Q: What does DFT (PBEsol) give for Ti4CN3 in P2/c, monoclinic?
A: The density of states N(E) averaged over approximately EF ± 0.4 eV is 0.350 states/eV per atom, the G_VRH is 204.5 GPa, the Young's modulus E in the Hill approximation is 497.2 GPa, the polycrystalline Poisson's ratio ν (Hill average) is 0.215, the aggregate compressional wave velocity VP is 10.22 km s⁻¹ and the vt (polycrystal) is 6.154 km s⁻¹.

Q: What does DFT (r2SCAN) give for the (11-20) TiTaNb2C3 surface in R3m, rhombohedral (4.7 Å thick layer)?
A: The mean nearest-neighbour (NN) spacing is 2.047 angstrom, the distance between the top and bottom atomic planes of the slab is 3.079 angstrom and the minimum atomic pair distance r_min is 1.989 angstrom.

Task: estimate the r²SCAN+rVV10 result for Ba5Co5O14 in P-3m1, trigonal.
Answer: largest on-site spin moment 2.894 Bohr magnetons

Q: What does DFT (PBEsol) give for ScNbO4 in C2/c?
A: The mean atomic volume is 10.8 Å³ per atom.

Q: What does DFT-LDA give for the (100) Hf2AlSi2 surface in Immm, orthorhombic (9.6 Å thick layer) (remark: doubtful: it includes the strain energy of another functional's geometry)?
A: The surface energy per unit area is 2.04 J/m².

Q: What does hybrid DFT (HSE06) give for a 2D slab of CdCl2-type cobalt chloride (2-layer)?
A: The total magnetic moment per atom is 1.00 Bohr magnetons per atom.

Q: What does PBEsol+DMFT give for the (110) ScNi surface in Pm-3m, cubic (4.4 Å thick layer)?
A: The maximum PM-phase persistent d-shell moment is 0.010 Bohr magnetons, the largest instantaneous d-shell moment m_inst is 1.003 Bohr magnetons and the m*/m_band is 1.072.

Task: estimate the PET-OMat-S (machine-learned potential) result for a neutral nitrogen vacancy (site 2 of 2) in Ga4N3P in Pmn2_1, orthorhombic (32-site supercell, all Δμ = 0 relative to the elemental phases).
Answer: formation energy E_f 2.16 eV

Task: estimate the HISS result for a (100)-oriented film of Fe4Pd4Ni5 (≈9-Å-thick layer, indices in the ordered crystal's lattice basis) (remark: doubtful: the cells may be in different spin or electronic states, so their differences needn't come from the stated change).
Answer: work function Φ 4.21 eV

Task: estimate the DFT-LDA result for AgCu4In in F-43m, cubic.
Answer: density of states N(E) averaged over approximately EF ± 0.4 eV 0.341 states/eV per atom

Task: estimate the HISS result for ordered Ba0.5Sr0.5Te in R3m, rhombohedral.
Answer: calculated minimum vertical band gap 3.259 eV

Task: estimate the DFT (PBEsol) result for the (100) RaAg2SnSe4 surface in I222, orthorhombic (10.5 Å thick layer) (remark: doubtful: the cells may differ in a second way, such as a distortion that only some of them made, so their differences needn't come from the stated change).
Answer: valence band maximum below the vacuum level 4.99 eV

Q: What does hybrid DFT (HSE06) give for IrFe3Ru5 in Imm2, orthorhombic?
A: The total magnetic moment per atom is 0.82 Bohr magnetons per atom.

Task: estimate the DFT (r2SCAN) result for a (001)-oriented film of Sc2N (approx. thickness 7 Å, Ti instead of the outermost Sc).
Answer: calculated bandgap 0.00 eV

Q: What does hybrid DFT (HSE06) give for wurtzite CdS in P63mc?
A: The calculated maximum bandgap in the neighbourhood of the Fermi energy is 2.002 eV and the calculated HOMO-LUMO gap is 2.002 eV.
Experiment gives it a band gap of 2.4 eV (bulk).

Task: estimate the DFT (PBEsol) result for the (100) Au4Sn2Bi3 surface in C2/m, monoclinic (11.8 Å thick layer) (remark: doubtful).
Answer: density of states N(E) averaged over approximately EF ± 0.2 eV 0.407 states/eV per atom

Q: What does TM give for Y2HfN3 in P-3m1, trigonal (remark: doubtful: it includes the strain energy of another functional's geometry)?
A: The E_f is -1.89 eV/atom.

Q: What does DFT (r2SCAN) give for SrAu2Cu in R-3m, rhombohedral?
A: The a-axis lattice constant is 4.456 angstrom, the c-axis lattice parameter is 15.81 angstrom, the density is 9.986 g cm⁻³, the mean nearest-neighbour (NN) spacing is 2.797 angstrom and the minimum atomic pair distance r_min is 2.645 angstrom.

Task: estimate the DFT (r2SCAN) result for a palladium-for-indium substitution in fluorite-type PtIn2 (1/16 substitution) (remark: doubtful).
Answer: density of states N(E) averaged over approximately EF ± 0.4 eV 0.358 states/eV per atom

Task: estimate the WC result for Ag5Sn in C2/m, monoclinic.
Answer: mean atomic volume 17.7 Å³ per atom

Task: estimate the r²SCAN+D3(BJ)+SOC result for a neutral Al-on-Cu antisite in Pt3AgCu2Al2 in Pmmm (32-atom cell).
Answer: density of states N(E) averaged over approximately EF ± 0.4 eV 0.270 states/eV per atom

Task: estimate the PET-OMat-S (machine-learned potential) result for ordered Mg0.75Cd0.25S in P-43m, cubic.
Answer: G_VRH 18.74 GPa, Young's modulus E in the Hill approximation 50.36 GPa, mixing energy relative to CdS and MgS in the F-43m structure 1.084 meV per atom, polycrystalline Poisson's ratio ν (Hill average) 0.343, aggregate compressional wave velocity VP 5.364 km s⁻¹ and vt (polycrystal) 2.619 km s⁻¹

Q: What does mTASK give for the (11-20) silver aluminum selenide surface in P3m1, trigonal (3.7 Å thick layer)?
A: The electron affinity is 2.07 eV.

Q: What does DFT (PBEsol) give for an antimony-for-indium substitution in indium disilicate in C2/m, monoclinic (1/10 substitution)?
A: The substitutional energy is 1.43 eV.

Task: estimate the hybrid DFT (HSE06) result for the (100) CrRh8 surface in I4/mmm, tetragonal (8.0 Å thick layer) (remark: doubtful: it includes the strain energy of another functional's geometry).
Answer: surface energy per unit area 2.62 J/m²

Q: What does DFT (r2SCAN) give for Pt8ZrSn7 in Pmm2 (middle pair)?
A: The shortest Zr···Zr pair distance d_min is 4.172 angstrom.

Task: estimate the DFT (PBEsol) result for a neutral Al vacancy in YScPt4Al2 in P-6m2 (32-atom cell, from the pure elements) (remark: doubtful).
Answer: formation energy E_f 3.03 eV

Q: What does PET-OMAD-S (machine-learned potential) give for the (010) surface of NbVC in C2/m (6.0 Å film)?
A: The surface energy per unit area is 3.15 J/m².

Q: What does optB88-vdW give for Ti3Se in Pm-3n?
A: The bulk modulus K is 112 GPa.

Task: estimate the DFT (r2SCAN) result for the (001) cadmium metagermanate surface in C2/c, monoclinic (5.3 Å thick layer).
Answer: valence band maximum below the vacuum level 6.32 eV

Task: estimate the hybrid DFT (HSE06) result for the (110) surface of SrY4Rh5 in P4/mmm (9.6 Å film) (remark: doubtful: it includes the strain energy of another functional's geometry).
Answer: surface energy per unit area 1.22 J/m²

Task: estimate the DFT (PBEsol) result for YPtPdIn in P6_3mc, hexagonal.
Answer: density of states N(E) averaged over approximately EF ± 0.4 eV 0.532 states/eV per atom